monoclinic BaBi4CaSr2Zn2 (Cm) | DFT-HSE06 | mean distance from Ba to its 5 nearest neighbours: 3.512 Å | mean distance from Ca to its 5 nearest neighbours: 3.311 Å
monoclinic Ba3IrO6 (C2/m) | DFT-HSE06 | mean distance from Ba to its 5 nearest neighbours: 2.672 Å